hybrid DFT (HSE06) gives zinc-blende beryllium sulfide (space group #216) a calculated smallest direct band-gap energy E_g,dir of 6.81 eV, a ρ_calc of 2.38 g/cm3 and an E_compound − E_competing phases of -1197 meV/atom. Experiment gives BeS (F-43m) a density of 2.37 g/cm³ (cubic, theoretical density).
DFT (r2SCAN) predicts that the calcium scandium oxide CaSc₃O₅ (space group #63) has an E_form of -3.57 eV atom⁻¹.
r²SCAN+rVV10 predicts that a LiMg₆CoTa₄O₁₈(101̄3) slab (space group #143) (spin polarisation off) (remark: perhaps lowered by a distortion) has a surface energy of 1.84 J/m².
DFT (r2SCAN) predicts that PbNb2O6 (space group P-31c) has a magnetic moment per atom of 0.00 μB/atom.
r²SCAN+rVV10 gives K3SbSeS3 (space group R3c) a shear elastic modulus of 6 GPa and a Young's modulus E of 17 GPa.
hybrid DFT (HSE06) gives antifluorite Li2Te (space group Fm-3m) a magnetic moment per atom of 0.00 μB/atom.
DFT (r2SCAN) predicts that Al₂SeO₆ (space group #58) has a magnetic moment per atom of 0.00 μB/atom.
DFT (r2SCAN) gives Ba2YNbO6 (space group Fm-3m) a magnetic moment per atom of 0.00 μB/atom.